compound, space group, functional, remark, direct-transition absorption onset at α = 1 × 10⁴ cm⁻¹ [eV], calculated absorption onset relative to the band gap [eV], direct-transition absorption onset at α = 10 × 10⁴ cm⁻¹ [eV], direct absorption coefficient at 589 nm [per μm], theoretical maximum power conversion efficiency of a 0.5 μm thick solar cell from direct absorption [%]
C16H14Br2S2, P1, r²SCAN+rVV10 shifted to the HSE06 gap, -, 4.11, 0.10, 4.71, 0.00, 0.0
CsRb2KV2O7, C2/m, r²SCAN shifted to the HSE06 gap, -, 5.14, 0.08, 5.28, 0.00, 0.0
Na3PaF8, I4/mmm, r²SCAN shifted to the HSE06 gap, -, 6.78, 0.15, 6.91, 0.00, 0.0
C2H5N3O4S2, P212121, r²SCAN+rVV10 shifted to the HSE06 gap, -, 5.31, 0.02, 5.33, 0.00, 0.0
BeHBr, Cmc21, r²SCAN+rVV10 shifted to the HSE06 gap, -, 6.22, 0.19, 6.86, 0.00, 0.0
CaSn3(P2O7)2, P21/c, r²SCAN shifted to the HSE06 gap, -, 3.10, 0.02, 3.17, 0.00, 3.3
KSrFeF6, P312, r²SCAN+U shifted to the HSE06 gap, -, 5.52, 0.01, 6.11, 0.00, 0.0
MnSnTeO6, P-31c, r²SCAN+U shifted to the HSE06 gap, -, 3.72, 0.79, 4.54, 0.00, 1.4
Rb3CeAc2Se6, C2/m, r²SCAN+rVV10 shifted to the HSE06 gap, -, 4.99, 1.82, 5.27, 0.00, 0.5
Cd2ZrF8·6H2O, C2/c, r²SCAN+rVV10 shifted to the HSE06 gap, -, 6.99, 0.29, 8.29, 0.00, 0.0
RbLiSe, P4/nmm, r²SCAN+rVV10 shifted to the HSE06 gap, -, 3.48, 0.10, 4.09, 0.00, 1.3
CsRbGeOS2, C2/m, r²SCAN+rVV10 shifted to the HSE06 gap, -, 4.32, 0.24, 4.99, 0.00, 0.0
C16H14Cl2N4OZn, P-1, r²SCAN+rVV10 shifted to the HSE06 gap, -, 4.93, 0.46, 5.01, 0.00, 0.0
Fr3YF7, Cm, r²SCAN shifted to the HSE06 gap, -, 3.01, 0.12, 3.32, 0.00, 4.4
V2Te2O7F2, P-1, r²SCAN+U+rVV10 shifted to the HSE06 gap, -, 3.78, 0.19, 5.38, 0.00, 0.3
C14H12O2Se, C2/c, r²SCAN+rVV10 shifted to the HSE06 gap, -, 5.01, 0.04, 5.15, 0.00, 0.0
MgMnO(PO4), Cc, r²SCAN+U shifted to the HSE06 gap, -, 3.62, 0.63, 4.28, 0.00, 0.8
Ca(OH)I, C2/m, r²SCAN+rVV10 shifted to the HSE06 gap, -, 5.18, 0.24, 5.90, 0.00, 0.0
C7H11Cl4N2Sb, C2/c, r²SCAN+rVV10 shifted to the HSE06 gap, -, 4.27, 0.15, 4.32, 0.00, 0.0
Rb2LiCrBr6, P-3m1, r²SCAN+U+rVV10 shifted to the HSE06 gap, -, 3.38, 0.37, 3.49, 0.00, 1.7
Cs2BaCeO4, P2/m, r²SCAN shifted to the HSE06 gap, -, 3.94, 0.37, 4.28, 0.00, 0.1
Ca2GaF7, Pnma, r²SCAN shifted to the HSE06 gap, -, 9.09, 0.22, 9.75, 0.00, 0.0
TbCrTeO6, P-31c, r²SCAN+U shifted to the HSE06 gap, 4f levels left out, 4.78, 0.30, 4.97, 0.00, 0.0
YCoO3, Pnma, r²SCAN+U shifted to the HSE06 gap, -, 3.27, 0.10, 3.48, 0.00, 2.5
InNpBr4, C2/c, r²SCAN+rVV10 shifted to the HSE06 gap, -, 3.35, 0.13, 4.18, 0.00, 1.7
MgTe2F10, Ibam, r²SCAN+rVV10 shifted to the HSE06 gap, -, 7.01, 0.31, 7.09, 0.00, 0.0
ZnAl2GeN4, I-42m, r²SCAN shifted to the HSE06 gap, -, 4.25, 0.02, 5.07, 0.00, 0.0
CsVOF3, Pbam, r²SCAN+U shifted to the HSE06 gap, -, 4.34, 0.00, 5.76, 0.00, 0.0
Rb2PtCl4F2, I4/mmm, r²SCAN+rVV10 shifted to the HSE06 gap, -, 4.03, 0.80, 4.40, 0.00, 0.5
Li2EuGeO2S2, C2, r²SCAN shifted to the HSE06 gap, -, 2.83, 0.11, 3.14, 0.00, 6.5
CsGaBr3, P21/c, r²SCAN+rVV10 shifted to the HSE06 gap, -, 4.31, 0.01, 4.34, 0.00, 0.0
BaCr2AsO10, P-1, r²SCAN shifted to the HSE06 gap, -, 4.12, 0.04, 4.35, 0.00, 0.0